We ran ωB97X-D3(BJ) on gaseous GeH2Ph⁺ (singlet, cation of: dihydrido(phenyl)germanium) and found that its ZPE correction is 2.920 eV.
When gaseous CaI2⁻ (doublet, anion of: calcium diiodide) is calculated with ωB97X-D3(BJ), the ZPE correction is 0.029 eV.
We ran ωB97X-D3(BJ) on gaseous AlMe(OH)⁻ (singlet, anion of: hydroxo(methyl)aluminium) and found that its ZPE correction is 1.288 eV, its lowest harmonic frequency is 50 1/cm and its maximum harmonic vibrational wavenumber is 3915 1/cm.
We ran ωB97X-D3(BJ) on gaseous TeOCl⁻ (singlet, anion of: chlorooxotellurium) (remark: a ground state's spin is unsure) and found that its ZPE correction is 0.077 eV.